Na2MgPbSe4 [I-4], at 1 GPa by HSE06 -> unit-cell edge length a 6.877 Å, lattice parameter c 9.838 Å, crystallographic density Dx 4.236 g/cm3, mean nearest-neighbour (NN) spacing 2.639 Å, avg. NN distance at the Pb site (4 neighbors) 2.609 Å
Ga2AlNAs2 [I-4m2], at 10 GPa by r2SCAN -> unit-cell edge length a 3.647 Å, lattice parameter c 15.27 Å, crystallographic density Dx 5.403 g/cm3, mean nearest-neighbour (NN) spacing 2.184 Å, minimum first-shell distance around N 2.037 Å, distance from N to its farthest first-shell neighbor 2.037 Å
Sc3YC2S2 [P3m1] by PBEsol -> unit-cell edge length a 3.477 Å, lattice parameter c 12.06 Å, crystallographic density Dx 4.102 g/cm3, mean nearest-neighbour (NN) spacing 2.427 Å
Co2Ti2Dy [I4/mmm], -1.5% uniaxial strain along [100] by PBEsol -> unit-cell edge length a 4.063 Å, crystallographic density Dx 7.715 g/cm3, mean nearest-neighbour (NN) spacing 2.486 Å
Ga4Te3Se [P3m1], at 4.5 GPa by r2SCAN+D3(BJ) -> unit-cell edge length a 3.891 Å, lattice parameter c 15.75 Å, crystallographic density Dx 5.955 g/cm3, mean nearest-neighbour (NN) spacing 2.472 Å, minimum first-shell distance around Te 2.594 Å, distance from Te to its farthest first-shell neighbor 2.598 Å
Ir3RuSr8 [Pm-3m] by r2SCAN -> unit-cell edge length a 7.221 Å, crystallographic density Dx 6.080 g/cm3, mean nearest-neighbour (NN) spacing 3.125 Å, minimum first-shell distance around Ru 3.135 Å, distance from Ru to its farthest first-shell neighbor 3.135 Å
ZnLiP [F-43m], -3% biaxial strain in the (111) plane by r2SCAN -> unit-cell edge length a 5.611 Å, crystallographic density Dx 3.888 g/cm3, mean nearest-neighbour (NN) spacing 2.413 Å, minimum first-shell distance around Li 2.419 Å, distance from Li to its farthest first-shell neighbor 2.461 Å, strain perpendicular to the (111) plane 1.125 %; vs expt.: unstrained ZnLiP (filled zincblende, F-43m): a = 5.76 Å
tetragonal HfSrO3 [I4/mcm], +3% biaxial strain in the (001) plane by r2SCAN -> unit-cell edge length a 5.915 Å, lattice parameter c 8.182 Å, crystallographic density Dx 7.288 g/cm3, mean nearest-neighbour (NN) spacing 2.202 Å, minimum first-shell distance around Hf 2.045 Å, distance from Hf to its farthest first-shell neighbor 2.124 Å; vs expt.: unstrained HfSrO3 (perovskite): density 7.74 g/cm³ (from unit-cell volume)
Pt [I4/mmm] by r2SCAN -> unit-cell edge length a 3.377 Å, lattice parameter c 2.713 Å, crystallographic density Dx 20.94 g/cm3, mean nearest-neighbour (NN) spacing 2.713 Å; vs expt.: Pt (Fm-3m): density 21.45 g/cm³ (pure)
CuAcF6 [C2/m], at 10 GPa by HSE06 -> unit-cell edge length a 6.023 Å, b-axis length 6.960 Å, lattice parameter c 4.600 Å, crystallographic density Dx 7.141 g/cm3, mean nearest-neighbour (NN) spacing 1.937 Å, minimum first-shell distance around Ac 2.572 Å
Ar [Pm-3n], at 6 GPa by HSE06+D3 -> unit-cell edge length a 5.907 Å, crystallographic density Dx 2.574 g/cm3, mean nearest-neighbour (NN) spacing 3.041 Å, minimum first-shell distance around Ar 2.954 Å, distance from Ar to its farthest first-shell neighbor 3.617 Å, relative volume change -43.07 %; vs expt.: Ar (fcc, Fm-3m) at ambient pressure: density 1.771 g/cm³ (0 K)
Sc2S3 [C2/m] by r2SCAN -> unit-cell edge length a 6.408 Å, b-axis length 11.08 Å, lattice parameter c 6.375 Å, crystallographic density Dx 2.897 g/cm3, mean nearest-neighbour (NN) spacing 2.561 Å, β (conventional cell) 109.6 degrees; vs expt.: Sc2S3 (Fddd): density 2.91 g/cm³
Cu2AgPSe4 [I-42m] by r2SCAN -> unit-cell edge length a 5.788 Å, lattice parameter c 10.39 Å, crystallographic density Dx 5.551 g/cm3, mean nearest-neighbour (NN) spacing 2.348 Å
RuTa [Cmmm] by r2SCAN -> unit-cell edge length a 6.117 Å, b-axis length 6.781 Å, lattice parameter c 3.033 Å, crystallographic density Dx 14.89 g/cm3, mean nearest-neighbour (NN) spacing 2.703 Å; vs expt.: RuTa (L1_0, P4/mmm): density 14.83 g/cm³
CuPt-ordered AlInP2 [R3m] by r2SCAN -> unit-cell edge length a 4.017 Å, lattice parameter c 19.73 Å, crystallographic density Dx 3.681 g/cm3, mean nearest-neighbour (NN) spacing 2.410 Å, minimum first-shell distance around In 2.507 Å, distance from In to its farthest first-shell neighbor 2.558 Å
NiCoLaP2 [I-4m2], +2% biaxial strain in the (001) plane by r2SCAN -> unit-cell edge length a 3.883 Å, crystallographic density Dx 6.479 g/cm3, mean nearest-neighbour (NN) spacing 2.435 Å, minimum first-shell distance around La 3.159 Å, distance from La to its farthest first-shell neighbor 3.331 Å